First-principles data

At the transition-state theory on r2SCAN+rVV10 level, the reaction Mo(NMe2)3* + H2 → MoH(NMe2)2* + HNMe2 on a-SiO2 (4.1 OH/nm²) after the reaction O-H* + Mo(NMe2)4 → O-Mo(NMe2)3* + HNMe2 (in-plane cell area 1.45 nm², pressure of the gas 10 Pa) (remark: not checked against measurements; a structure isn't fully relaxed; one patch of a glass that a learned potential made; the adsorbed molecule has a nearly broken bond; the slab has a lower form) shows an Arrhenius activation energy for reaction from the adsorbed state (250 °C) of 1.00 eV, a log10 A (s⁻¹), reaction from the adsorbed state, 250 °C of 13.8 and a log10 k_fwd (k_fwd in s⁻¹, adsorbed reactant) at 250 °C of 4.2.